Calculated properties

CuIn5Te8 (space group P-42m) | r2SCAN+rVV10 | mean electron effective mass: 0.14 m_e
KBiCuCl6 (space group C2) | r2SCAN+rVV10 | electron density of states mass: 3.6 m_e | effective density of conduction states at 300 K: 1.7e+20 per cm³ | distance to the next conduction band of its spin: 2.99 eV | distance to the conduction bottom of the other spin: 3.00 eV | hole mass: 7.5 m_e | hole density of states mass: 5.3 m_e
La3InC (space group Pm-3m) | r2SCAN meta-GGA | electrons per atom (filled shells, La 5d): 1.9 | electrons per atom (filled shells, La 4f): 0.2 | band centre from the Fermi level (filled shells, La 4f): -1.12 eV | electrons per atom (filled shells, In 5s): 1.3 | band centre from the Fermi level (filled shells, In 5s): -4.82 eV | electrons per atom (filled shells, In 5p): 2.4
Hf3ZrSn2C2 (space group P3m1) | r2SCAN meta-GGA | band centre from the Fermi level (filled shells, Sn 5p): -3.31 eV | electrons per atom (filled shells, C 2p): 3.3 | band centre from the Fermi level (filled shells, C 2p): -3.83 eV
NbRhPt (space group Cmcm) | r2SCAN meta-GGA | mean Bader charge (Nb): 1.47 e | mean Bader charge (Rh): -0.48 e | mean Bader charge (Pt): -0.99 e
Ta2Nb5Pd2 (space group P-1) | r2SCAN meta-GGA | absorption of a small sphere in water (400 to 700 nm): 12 μm²/μm³ | absorption of a small sphere in water (700 to 1350 nm): 3.1 μm²/μm³
LiCdCoF6 (space group C2/c) | r2SCAN+U | density: 4.54 g/cm³
TiFe12 (space group I4/mmm) | r2SCAN with spin–orbit coupling | magnetic anisotropy constant: -0.18 MJ/m³ | magnetic anisotropy energy: -0.014 meV per magnetic atom | spin magnetisation: 2.13 T
Tl3La2HoS6 (space group C2/m) | HSE06 hybrid DFT (remark: 4f levels left out) | calculated band gap: 2.31 eV
MnAu12In3 (space group P4/mmm) | r2SCAN meta-GGA | formation energy: -0.14 eV/atom
La2Ni9Al (space group Cmmm) | r2SCAN meta-GGA | electrons per atom (filled shells, Al 3p): 2.4 | band centre from the Fermi level (filled shells, Al 3p): -3.36 eV
Sc6InBi (space group P4/mmm) | r2SCAN meta-GGA | electrons per atom (filled shells, Bi 6s): 1.7 | band centre from the Fermi level (filled shells, Bi 6s): -11.82 eV | electrons per atom (filled shells, Bi 6p): 4.0 | band centre from the Fermi level (filled shells, Bi 6p): -3.57 eV
MgCo(OH)2Cl2 (space group P3m1) | r2SCAN+U+rVV10 | electrons per atom (filled shells, Co 3d): 7.2 | band centre from the valence band top (filled shells, Co 3d): -2.69 eV | electrons per atom (filled shells, O 2p): 5.2 | band centre from the valence band top (filled shells, O 2p): -3.81 eV | electrons per atom (filled shells, H 1s): 0.3 | band centre from the valence band top (filled shells, H 1s): -6.28 eV
C7H6BrN3O (space group P-1) | r2SCAN with spin–orbit coupling | valence spin splitting: 0.00 meV | valence spin splitting coefficient α: 0.00 eV Å | conduction spin splitting: 0.00 meV | conduction spin splitting coefficient α: 0.00 eV Å
K2Cd(SeO4)2·2H2O (space group P-1) | r2SCAN meta-GGA | field gradient Vzz (Cd): -2.42 ×10²¹ V/m² | field gradient's asymmetry (Cd): 0.69
BiPt2O4 (space group I41/a) | r2SCAN meta-GGA | wavelength (dip in reflectance): 720 nm | reflectance (dip in reflectance): 17 %
Na2CdPt2O6 (space group C2/m) | r2SCAN meta-GGA | mean electron effective mass: 1.70 m_e
Ca5Al9 (space group R-3m) | r2SCAN meta-GGA | interband ε2 (3 eV): 14 | interband ε2 (5 eV): 4.9
YMgAu2 (space group P4/mmm) | r2SCAN meta-GGA | states at Fermi level with spin-orbit coupling: 0.45 per eV per atom
Na2SrThS4 (space group P2/m) | r2SCAN+rVV10 | mean electron effective mass: 0.88 m_e
BaLa2Ag3 (space group P4/mmm) | r2SCAN meta-GGA | wavelength (dip in reflectance): 510 nm | reflectance (dip in reflectance): 37 %
HfZr2Mn8Al (space group P3m1) | r2SCAN meta-GGA | mean Bader basin volume (Hf): 15.6 Å³ | mean Bader basin volume (Zr): 15.5 Å³ | mean Bader basin volume (Mn): 15.7 Å³ | mean Bader basin volume (Al): 15.2 Å³
InCrCl4 (space group C2/c) | r2SCAN+U+rVV10 | magnetisation: 0.22 T
Na8Bi2Te (space group Immm) | r2SCAN+rVV10 shifted to the HSE06 gap | refractive index at long wavelengths: 2.91 | electronic permittivity: 8.47 | refractive index at 589 nm: 3.56 | birefringence at long wavelengths: 0.147 | birefringence at 589 nm: 0.338 | onset of direct absorption at 1 per μm: 0.74 eV